Calculated properties

According to r2SCAN+U and HSE06, PbFeO(BO<sub>3</sub>) (Pnma, No. 62) has an electronic dielectric constant of 4.45, an ionic dielectric constant ε<sub>ion</sub> of 9.72, a refractive index of 2.11, a birefringence Δn of 0.188, a sub-gap reflectivity R of 0.127 and an electronic contribution to the polarizability of 11.3 Å³ per formula unit.